compound, case, method, remark, result
"amorphous mixed oxide of indium, gallium and zinc in the atomic proportions 2:1:1", "Ga atom (with a share of the trapped electrons; neighbours O at 1.84, 1.87 and 1.93 Å; nearest metal In at 2.81 Å; 1.62 Å from the defect) at an O vacancy (charge 0; the missing O was bonded to 2 In and 1 Ga; nearest metals Ga at 1.6 Å, In at 1.9 Å, In at 2.6 Å, Zn at 2.7 Å and Zn at 2.9 Å)", LAK on r²SCAN geometries, such values missed their lab check; a learned potential made the glass, gallium-71 quadrupolar coupling C_Q 14.7 MHz; asymmetry ηQ of the quadrupole coupling tensor 0.60
a-InGaZnO4, "Ga atom (bonded to 4 O; to 5 O without the defect; 2.48 Å from the defect) at an O vacancy (charge 0; the missing O was bonded to 2 Ga and 1 Zn; nearest metals Ga at 1.3 Å, Zn at 1.9 Å, Ga at 2.5 Å, Ga at 3.1 Å and Zn at 3.4 Å)", HSE06 on r²SCAN geometries, such values missed their lab check; a learned potential made the glass, gallium-71 quadrupolar coupling C_Q 11.5 MHz
amorphous In-Ga oxide (In:Ga = 2:1), "Ga atom (bonded to 4 O; 2.91 Å from the defect) at an O vacancy holding two H (charge 0; as two H on metals; the missing O was bonded to 3 In and 1 Ga; nearest metals Ga at 1.9 Å, In at 2.2 Å, In at 2.3 Å, In at 2.5 Å and In at 3.4 Å)", HSE06 on r²SCAN geometries, such values missed their lab check; a learned potential made the glass, gallium-71 quadrupolar coupling C_Q 19.8 MHz
amorphous gallium zinc oxide with an atomic Ga:Zn ratio of 1:1, "Ga atom (bonded to 4 O at 1.82 to 1.89 Å) (the 2nd highest in coupling of 3 such), sample 1, generated by quenching, no defect introduced", r²SCAN, such values missed their lab check; a learned potential made the glass, gallium-71 quadrupolar coupling C_Q -15.3 MHz; asymmetry ηQ of the quadrupole coupling tensor 0.09
amorphous In-Ga oxide (In:Ga = 1:5), "Ga atom (bonded to 4 O; to 5 O without the defect; 2.17 Å from the defect) at an O vacancy holding one H (charge -1; as H on metal; the missing O was bonded to 3 Ga; nearest metals Ga at 1.8 Å, Ga at 1.9 Å, Ga at 2.2 Å, Ga at 3.3 Å and Ga at 3.9 Å)", r²SCAN, "such values missed their lab check; a learned potential made the glass; metals trap two of the electrons, and in HSE06 such forms are almost never as stable as charge +1", gallium-71 quadrupolar coupling C_Q 10.9 MHz; asymmetry ηQ of the quadrupole coupling tensor 0.77
"amorphous mixed oxide of indium, gallium and zinc in the atomic proportions 4:1:1", "Ga atom (bonded to 4 O; 3.59 Å from the defect) at an O vacancy (charge 0; the missing O was bonded to 3 In and 1 Zn; nearest metals In at 1.9 Å, In at 2.0 Å, In at 2.4 Å, Zn at 2.7 Å and Ga at 3.6 Å)", r²SCAN, such values missed their lab check; a learned potential made the glass; it may ionize in a larger cell, gallium-71 quadrupolar coupling C_Q -13.1 MHz; asymmetry ηQ of the quadrupole coupling tensor 0.38
a-Ga2O3, "Ga atom (bonded to 5 O at 1.78 to 2.06 Å), sample 2, generated by quenching, no defect introduced", LAK on r²SCAN geometries, such values missed their lab check; a learned potential made the glass, gallium-71 quadrupolar coupling C_Q -12.2 MHz
amorphous In-Ga-Zn oxide (In:Ga:Zn = 1:2:1), "Ga atom (bonded to 5 O; 2.43 Å from the defect) at interstitial H (charge +1; as a hydroxyl; nearest metals Ga at 2.4 Å, Ga at 2.4 Å, Zn at 2.4 Å, Ga at 2.7 Å and Zn at 2.8 Å)", LAK on r²SCAN geometries, such values missed their lab check; a learned potential made the glass, gallium-71 quadrupolar coupling C_Q 14.2 MHz
amorphous In-Ga-Zn oxide (In:Ga:Zn = 2:2:1), "Ga atom (bonded to 5 O; 2.97 Å from the defect) at interstitial H (charge -1; as H on metal; nearest metals In at 2.0 Å, Ga at 2.1 Å, In at 2.2 Å, Ga at 2.6 Å and Ga at 3.0 Å)", HSE06 on r²SCAN geometries, "such values missed their lab check; a learned potential made the glass; usually not the lowest form at this charge; the sign means little, as η is near 1", gallium-71 quadrupolar coupling C_Q -7.1 MHz
amorphous indium gallium oxide with an atomic In:Ga ratio of 1:2, "Ga atom (neighbours O at 1.80, 1.83, 1.87 and 1.92 Å; nearest metal Ga at 2.93 Å; 1.91 Å from the defect) at an O vacancy (charge +2; the missing O was bonded to 1 In and 2 Ga; nearest metals Ga at 1.7 Å, Ga at 1.9 Å, In at 2.2 Å, In at 3.2 Å and Ga at 3.5 Å)", LAK on r²SCAN geometries, such values missed their lab check; a learned potential made the glass, gallium-71 quadrupolar coupling C_Q -17.7 MHz; asymmetry ηQ of the quadrupole coupling tensor 0.81
"amorphous mixed oxide of indium, gallium and zinc in the atomic proportions 10:1:1", "Ga atom (bonded to 4 O at 1.81 to 1.88 Å), sample 1, generated by quenching, no defect introduced", LAK on r²SCAN geometries, "such values missed their lab check; a learned potential made the glass; the sign means little, as η is near 1", gallium-71 quadrupolar coupling C_Q 14.9 MHz
"amorphous mixed oxide of indium, gallium and zinc in the atomic proportions 1:3:2", "Ga atom (bonded to 4 O and 1 H; to 4 O without the defect; 1.96 Å from the defect) at an O vacancy holding one H (charge -1; as H on metal; the missing O was bonded to 2 Ga and 1 Zn; nearest metals Zn at 1.9 Å, Ga at 2.0 Å, Ga at 2.7 Å, Ga at 3.2 Å and In at 3.4 Å)", HSE06 on r²SCAN geometries, "such values missed their lab check; a learned potential made the glass; metals trap two of the electrons, and in HSE06 such forms are almost never as stable as charge +1", gallium-71 quadrupolar coupling C_Q -19.4 MHz